{"compound": "Ta2Mo3Si", "space_group": "P63/mmc", "system": "(21-30) surface", "method": "r²SCAN+rVV10", "work function [eV]": 3.99}
{"compound": "titanium tantalum nitride (Ti5TaN6)", "space_group": "C2/m, monoclinic", "system": "(1 3 1)-oriented surface", "method": "DFT-r2SCAN", "work function [eV]": 2.77}
{"compound": "Au8Sn3", "space_group": "P-1", "system": "(-111) surface", "method": "DFT-r2SCAN", "work function [eV]": 4.54}
{"compound": "ZrGe2", "space_group": "Cmcm", "system": "(131) surface", "method": "r²SCAN+rVV10", "work function [eV]": 4.37}
{"compound": "ZrZn3", "space_group": "Pm-3m", "system": "(221) surface", "method": "DFT-r2SCAN", "work function [eV]": 3.94}
{"compound": "intermetallic MoZn", "space_group": "Fd-3m, cubic", "system": "(1 1 0)-oriented surface", "method": "DFT-r2SCAN", "work function [eV]": 4.38}
{"compound": "tungsten germanide (W5Ge3)", "space_group": "I4/mcm, tetragonal", "system": "(0 0 1)-oriented surface", "method": "DFT-r2SCAN", "work function [eV]": 4.51}
{"compound": "tantalum antimonide (Ta5Sb4)", "space_group": "I4/m, tetragonal", "system": "(1 1 0)-oriented surface", "method": "DFT-r2SCAN", "work function [eV]": 4.04}